Simulation summary

crystal & symmetry & case & theory & remark & result \\
\hline
Zr4CdGa & I422 & - & HSEsol+SOC & - & cell volume per atom 21 Å3/atom \\
PtNiCuAl$_{3}$ & P3m1, No. 156 & ε = +2.4% along [1$\bar{1}$00], all other strain components zero & PBEsol & - & electron-phonon coupling constant λ 0.367; electron mean free path (EMFP) at 300 K 13.93 nm \\
LiCuAl$_{2}$Te$_{4}$ & I$\bar{4}$, No. 82 & - & r²SCAN & - & low-frequency dielectric constant 9 \\
CuZn2GaS4 & I-42m & - & HSE06 & - & calculated bandgap 2.7 eV \\
Ca$_{4}$PbO$_{5}$ & I4/m, No. 87 & - & HSE06 & - & formation energy from the elements -2.5 eV per atom \\
YCoC2 & Amm2 & - & optB88-vdW & - & cell volume per atom 12 Å3/atom \\
RbFeS2 & C2/c & - & PBEsol & - & total magnetic moment per atom 0.0 Bohr magnetons per atom \\
TaNbMo4 & P-3m1 & - & PBEsol & - & bulk modulus B 252 GPa \\
Ru$_{3}$AgCu$_{2}$ & P4/mmm, No. 123 & - & PET-OMAD-S (machine-learned potential) & - & G$_{VRH}$ 51.96 GPa; Young's modulus E in the Hill approximation 144.1 GPa; C$_{11}$ 289.8 GPa; C$_{12}$ 223.1 GPa; C$_{13}$ 177.2 GPa; C$_{33}$ 220.2 GPa \\
La$_{2}$Pd$_{4}$PtAu$_{3}$Ag$_{2}$ & Pm, No. 6 & - & HSE06 & - & formation energy from the elements -0.7 eV per atom \\
ordered Mg$_{0.5}$Zn$_{0.5}$S$_{0.75}$Se$_{0.25}$ & Pm, No. 6 & uniaxial [010] strain of +0.8% & PET-MAD-S 1.6 (machine-learned potential) & - & strain-induced change in total energy 0.309 meV per atom; uniaxial stress (+ tensile, − compressive) 0.561 GPa \\
CsRbSc2O4 & P-6m2 & - & N12 & - & direction-averaged optical dielectric constant 4.238; directionally averaged long-wavelength refractive index 2.059; extraordinary minus ordinary refractive index -0.132 \\
Ag$_{2}$HgO$_{4}$ & I4$_{1}$/a, No. 88 & - & r2SCAN+D3(BJ)-ATM & doubtful: it includes the strain energy of another functional's geometry & formation energy from the elements -0.2 eV per atom \\
Na2MgCl4 & Cmmm & - & DD-RSH-CAM & - & calculated bandgap 9.1 eV \\
PtN2O2 & R-3m & at 3 GPa & SOGGA11-X & - & calculated direct band gap 6.313 eV \\
ScInAlN$_{3}$ & P$\bar{3}$m1, No. 164 & - & PBEsol & - & frequency of the lowest Γ-point optical mode (negative values denote imaginary frequencies) 84.02 cm-1; Tr(κ$_{L}$)/3 at 300 K 8.551 W/(m K); in-plane (⊥ c) lattice thermal conductivity at 300 K 9.738 W/(m K); isotropic average of the lattice thermal conductivity tensor at 300 K in the absence of isotopic disorder 8.556 W/(m K); direction-averaged optical dielectric constant 8.671; directionally averaged long-wavelength refractive index 2.945 \\